First-principles data

Task: estimate the LDA result for Ta₂SeS₃ (space group P3m1, No. 156).
Answer: atomic volume 18 Å^3/atom